Calculated properties

Q: What does DFT-r2SCAN give for CrFe2ZnN (P4/mmm)?
A: The ΔEf is -0.1 eV atom⁻¹.

Task: estimate the DFT (LDA) result for GeSc4STe6 (P-3m1).
Answer: volume 26 Å³/atom

Task: estimate the DFT-HSE06 result for fluorite-type PtIn2 (under uniaxial strain of +2.25% in the [110] direction).
Answer: electronic density of states near the Fermi level (within about 0.2 eV) 0.333 states/eV per atom, average Fermi velocity 13.03 10⁵ m/s, E(ε) − E(0) 4.076 meV per atom and σ (uniaxial, tension positive) 2.578 GPa

Q: What does DFT-r2SCAN give for WAlN2 (P3m1, trigonal)?
A: The volume is 11 Å³/atom.

Q: What does DFT (LDA) give for Fe3GaAl2 (P4/mmm, tetragonal) (remark: doubtful: it includes the strain energy of another functional's geometry)?
A: The ΔEf is -0.3 eV atom⁻¹.

Task: estimate the r2SCAN+rVV10 result for TiCrC2 (R3m, rhombohedral).
Answer: volume 9 Å³/atom

Task: estimate the B1WC result for Ga3NP2 (Imm2) (+0.8% biaxial strain in the (001) plane).
Answer: calculated VBM–CBM gap 1.2 eV

Task: estimate the DFT-PBEsol result for In3AsS3 (Cm, monoclinic).
Answer: shear modulus (VRH average) 12.87 GPa, Hill-averaged Young's modulus 33.20 GPa, VRH Poisson's ratio 0.289, speed of sound (longitudinal, polycrystalline) 3.125 km/s and vt (polycrystal) 1.702 km/s